{"compound": "orthorhombic Ta-Pt compound TaPt2", "space_group": "Cmcm", "method": "r2SCAN with the coupling to phonons", "electronic specific heat coefficient γ calculated with r2SCAN [mJ/(mol K²)]": 3.48}
{"compound": "Rh2PdIn3Ge4", "space_group": "I4/mmm", "method": "r2SCAN with the coupling to phonons", "electronic specific heat coefficient γ calculated with r2SCAN [mJ/(mol K²)]": 6.92}
{"compound": "monoclinic indium sulfide In3S4", "space_group": "C2/m", "method": "r2SCAN with the coupling to phonons", "electronic specific heat coefficient γ calculated with r2SCAN [mJ/(mol K²)]": 4.44}
{"compound": "hexagonal hafnium titanium tantalum nitride HfTi2TaN4", "space_group": "P-6m2", "method": "r2SCAN with the coupling to phonons", "electronic specific heat coefficient γ calculated with r2SCAN [mJ/(mol K²)]": 9.36}
{"compound": "orthorhombic strontium technetium germanide SrTc2Ge2", "space_group": "Imma", "method": "r2SCAN with the coupling to phonons", "electronic specific heat coefficient γ calculated with r2SCAN [mJ/(mol K²)]": 7.76}
{"compound": "trigonal Zr2H3Se", "space_group": "P-3m1", "method": "r2SCAN with the coupling to phonons", "electronic specific heat coefficient γ calculated with r2SCAN [mJ/(mol K²)]": 4.80}
{"compound": "Ti2TaWC4", "space_group": "P2/m", "method": "r2SCAN with the coupling to phonons", "electronic specific heat coefficient γ calculated with r2SCAN [mJ/(mol K²)]": 12.08}
{"compound": "rhombohedral Sc2Mg3Ti2B12N", "space_group": "R3m", "method": "r2SCAN with the coupling to phonons", "electronic specific heat coefficient γ calculated with r2SCAN [mJ/(mol K²)]": 10.78}
{"compound": "rhombohedral Zr-Nb compound ZrNb7", "space_group": "R-3m", "method": "r2SCAN with the coupling to phonons", "electronic specific heat coefficient γ calculated with r2SCAN [mJ/(mol K²)]": 90.35}